Within PET-OMAD-S (machine-learned potential), GaBN2 (Cm, monoclinic) is found to have a formation energy of -0.65 eV/atom.

Within RPA@r²SCAN, scheelite SrWO4 (I41/a) (remark: doubtful: it includes the strain energy of another functional's geometry) is found to have a formation energy of -2.81 eV/atom. Experimentally, SrWO4 (I41/a) has a formation enthalpy of -1621.3 kJ/mol (298 K).